Computed values

At the r2SCAN level, tetragonal La2Sc2As2O (I4/mmm, tetragonal) shows a compression modulus of 92 GPa.